First-principles data

PBEsol run on (1 0 1) AlAuS2 surface [P42/m], film 16.7 angstroms in thickness finished: theoretical bandgap = 2.38 eV
HSE12s run on ordered Ba0.5Ca0.5 [P4/nmm] finished: theoretical bandgap = 0.00 eV
HSE06 run on (1 0 0) LaSb2 surface [P4/nmm], film 13.6 angstroms in thickness finished: theoretical bandgap = 0.00 eV [experiment: bulk LaSb2 (Cmce): band gap 0 eV (a metal, no gap)]
HSE06+D3(BJ) run on Hf2VS4Te2 [C2/m], sheet, 2 layers finished: theoretical bandgap = 0.00 eV
HSE06 run on (1 0 0) Ga2Y2Mg surface [P4/mbm], film 11.0 angstroms in thickness finished: theoretical bandgap = 0.00 eV
HISS+SOC run on (1 0 0) Sn2NiAuBa surface [P4/nmm], film 9.4 angstroms in thickness finished: theoretical bandgap = 0.00 eV
HSE03 run on (1 0 0) ordered Hg0.2Zn0.8Te surface [Imm2], film 8.7 angstroms in thickness finished: theoretical bandgap = 2.12 eV
r2SCAN+SOC run on Au2CuZn4 [R-3m], (0001) surface, 6.8 Å film finished: theoretical bandgap = 0.00 eV
r2SCAN run on Sn3Zr2S5Se5 [Cm], nanosheet, N = 2 layers finished: theoretical bandgap = 0.38 eV
WC run on AlInPAs [Pmn21] finished: theoretical bandgap = 1.13 eV
r2SCAN run on Hf2TaGe2 [P4/mbm] finished: theoretical bandgap = 0.00 eV
PBEsol run on (1 0 1) In2BaTe4 surface [P4/nbm], film 10.9 angstroms in thickness finished: theoretical bandgap = 0.95 eV